DFT results

the Sc₂Ni₂Si(100) surface (Immm) (3.9 Å thick film) was studied in r²SCAN, where its work function equals 3.78 eV. A neutral Cu-on-S antisite (next to 2 Cu, 1 Ga and 1 Mn) in CuMnGaS3 (P1) (36-atom cell) was studied in GGA-PBEsol, where its total magnetization of the cell equals 1 μ_B and its maximum local spin moment equals 3.917 μ_B. The (110) surface of MoIr3Al2 (P4/mmm) (8.1 Å film) was studied in r2SCAN+SOC, where its work function equals 4.86 eV. FeCo₃Ni₃ (R3m) was studied in r²SCAN, where its E_f equals 0.01 eV per atom.